Compound	Symmetry	Method	Remark	Result
gold(100)/monoclinic hafnium oxide (11-1)	-	r²SCAN+rVV10	-	shortest nearest-neighbor distance across the interface 2.19 Å; dipole-induced potential shift at the interface 0.442 eV
1L-tungsten disulfide/1L-antimony telluride	-	r²SCAN+rVV10	-	E_bind 15.8 meV Å⁻²; interlayer spacing 3.52 Å; interface dipole (ID) 0.0424 eV
titanium nitride (100)/cobalt aluminate (100)	-	r²SCAN+rVV10	this method failed a lab check: work of separation	ideal work of separation (W_sep) 2.38 J/m²
Fm-3m Ag(100) on C2/c Y2SiO5(10-1)	-	r²SCAN+rVV10	-	shortest nearest-neighbor distance across the interface 2.29 Å; dipole-induced potential shift at the interface 0.0529 eV
Pnma YAlO3(001) on Pnma BaI2(100), fit 3	-	r²SCAN+rVV10	-	ideal work of separation (W_sep) 0.485 J/m²; shortest nearest-neighbor distance across the interface 2.75 Å; dipole-induced potential shift at the interface -0.397 eV
Ba2Bi2O5	P21/c, monoclinic	DFT (r2SCAN)	-	total magnetic moment per atom 0.0 μ_B/atom
copper(111)/potassium chloride (110)	-	r²SCAN+rVV10	-	interfacial separation 2.69 Å
NiGe on GaAs(001)	-	r²SCAN with HSE06 band edges	this method failed a lab check: a barrier's change between two contacts on one III–V crystal; this method failed a lab check: a barrier's change between two nitrides or other such compounds on Si or Ge	n-type SBH 0.670 eV; p-type SBH 0.555 eV
lanthanum bromide (10-10)/AlInAs2(100) [zincblende (110)]	-	r²SCAN+rVV10 with HSE06 band edges	-	valence band offset of LaBr3 with respect to AlInAs2 -2.68 eV; conduction band offset of LaBr3 with respect to AlInAs2 0.323 eV
hexagonal cobalt(0001) on cubic zirconia(111)	-	r²SCAN+rVV10 with HSE06 band edges	this method failed a lab check: a barrier's change between two metals on one substrate	n-type SBH 1.47 eV; p-type SBH 3.53 eV
LaZn5(0001)/Pt3Te4(0001)	-	r²SCAN+rVV10	-	ideal work of separation (W_sep) 1.17 J/m²; shortest nearest-neighbor distance across the interface 2.67 Å; Φ(LaZn5) − Φ(Pt3Te4) -1.03 eV
P6/mmm NbAu2(11-20) on Pm-3m LaZn(100), fit 3	-	r²SCAN+rVV10	-	ideal work of separation (W_sep) 3.33 J/m²; shortest nearest-neighbor distance across the interface 2.49 Å; Φ(NbAu2) − Φ(LaZn) 0.881 eV
strontium manganite (110)/titanium dioxide (100) [P42/mnm]	-	r²SCAN+rVV10	-	ideal work of separation (W_sep) 1.83 J/m²; shortest nearest-neighbor distance across the interface 1.83 Å; dipole-induced potential shift at the interface -1.04 eV
molybdenum disilicide (110) on RbHoS2(0001), coincidence cell 2	-	r²SCAN+rVV10 with HSE06 band edges	this method failed a lab check: a barrier's change between two metals on one substrate; 4f levels left out	n-type SBH 2.87 eV; p-type SBH 0.281 eV
tetragonal yttrium disilicide (001) on copper cadmium germanium selenide (001)	-	r²SCAN+rVV10 with HSE06 band edges	this method failed a lab check: a barrier's change between two metals on one substrate	n-type SBH 0.0491 eV; p-type SBH 0.779 eV
TmIn3(110)/monoclinic hafnium oxide (11-1), coincidence cell 2	-	r²SCAN+rVV10	-	shortest nearest-neighbor distance across the interface 2.22 Å; dipole-induced potential shift at the interface 0.106 eV
AlB2-type yttrium disilicide (10-10)/BaZrN2(001)	-	r²SCAN+rVV10	-	shortest nearest-neighbor distance across the interface 1.80 Å; dipole-induced potential shift at the interface 3.95 eV
Fm-3m Fe3Si(110) on F-43m SiGe(110)	-	r²SCAN+rVV10 with HSE06 band edges	this method failed a lab check: a barrier's change between two metals on one substrate	n-type SBH 0.493 eV; p-type SBH 0.515 eV
a-Al0.7Sn0.3ON0.43/gallium nitride	-	r²SCAN with hybrid band edges	a learned potential made the glass	valence band discontinuity (barrier for holes) 0.345 eV
ScF3	Pm-3m	a fit to the RPA's screening (on r²SCAN's bands)	-	inverse screening length μ 1.34 Å⁻¹
strontium/zinc sulfide (001) interface	-	r²SCAN with HSE06 band edges	this method failed a lab check: a barrier's change between two contacts on one III–V crystal; this method failed a lab check: a barrier's change between two nitrides or other such compounds on Si or Ge	n-type SBH 1.64 eV; p-type SBH 1.72 eV
silver(111)/calcium carbonate (10−14)	-	r²SCAN+rVV10	-	interfacial separation 2.52 Å
Zr2N2S(0001)/indium antimonide (111)A	-	r²SCAN+rVV10 with HSE06 band edges	-	valence band offset of Zr2N2S with respect to InSb -1.41 eV; conduction band offset of Zr2N2S with respect to InSb -0.0665 eV
Ta on InAlAs2(001)	-	r²SCAN with HSE06 band edges	this method failed a lab check: a barrier's change between two contacts on one III–V crystal; this method failed a lab check: a barrier's change between two nitrides or other such compounds on Si or Ge	n-type SBH 0.512 eV; p-type SBH 0.848 eV
titanium nitride (100)/BaHfN2(001)	-	r²SCAN+rVV10	this method failed a lab check: work of separation	ideal work of separation (W_sep) 0.967 J/m²
R-3m RbLaO2(0001) on Pnnm CaBr2(010), fit 2	-	r²SCAN+rVV10 with HSE06 band edges	-	valence band offset of RbLaO2 with respect to CaBr2 4.73 eV; conduction band offset of RbLaO2 with respect to CaBr2 3.59 eV
In0.6875Ga0.3125As/In0.75Al0.25As0.25P0.75 on In0.5Al0.5As(001)	-	HSE06+SOC	-	conduction band offset of In0.75Al0.25As0.25P0.75 with respect to In0.6875Ga0.3125As 0.617 eV; valence band offset of In0.6875Ga0.3125As with respect to In0.75Al0.25As0.25P0.75 0.474 eV; theoretical band gap of In0.6875Ga0.3125As 0.479 eV; theoretical band gap of In0.75Al0.25As0.25P0.75 1.57 eV
La2SnTe	C2/c, monoclinic	r²SCAN+rVV10	-	shear modulus G 29 GPa; elastic modulus (E) 73 GPa
lithium(100)/Ti3B4(001), coincidence cell 2	-	r²SCAN+rVV10	-	ideal work of separation (W_sep) 1.53 J/m²; shortest nearest-neighbor distance across the interface 2.51 Å; Φ(Li) − Φ(Ti3B4) -0.779 eV
bismuth tetratitanate (201)/silicon(111)	-	r²SCAN+rVV10	-	shortest nearest-neighbor distance across the interface 1.66 Å
cesium hexachloroplatinate (100)/lithium chloride (100)	-	r²SCAN+rVV10	-	ideal work of separation (W_sep) 0.154 J/m²; shortest nearest-neighbor distance across the interface 2.65 Å; dipole-induced potential shift at the interface -0.492 eV
Fm-3m Au(110) on C2/m MgMoO4(110)	-	r²SCAN+rVV10	-	shortest nearest-neighbor distance across the interface 2.45 Å; dipole-induced potential shift at the interface 0.675 eV